First-principles data

SrPbBi4O8 [No. 38]
functional: PW91
calculated Eg^dir: 1.422 eV

matlockite-type SrFCl, +3% uniaxial strain along [100], other dimensions held
functional: PBE0@PBE
calculated Eg^dir: 8.137 eV